{"formula": "Hf2Ni", "sg": "I4/mcm", "xc": "r²SCAN", "D_calc [g/cc]": 12.98, "energy above the convex hull of competing phases [meV/atom]": 13, "cohesion energy [eV/atom]": 6.11, "density of states at the Fermi energy [per eV per atom]": 0.65}
{"formula": "CsAu2Ga", "sg": "R-3m", "xc": "r²SCAN", "D_calc [g/cc]": 8.27, "energy above the convex hull of competing phases [meV/atom]": 88, "cohesion energy [eV/atom]": 2.88, "density of states at the Fermi energy [per eV per atom]": 0.40}
{"formula": "Li3Ga4", "sg": "P-4m2", "xc": "r²SCAN", "D_calc [g/cc]": 4.46, "cohesion energy [eV/atom]": 2.65, "density of states at the Fermi energy [per eV per atom]": 0.19}
{"formula": "Nb3TeI7", "sg": "P3m1", "xc": "r2SCAN+rVV10", "D_calc [g/cc]": 6.07, "energy above the convex hull of competing phases [meV/atom]": -39, "cohesion energy [eV/atom]": 3.67}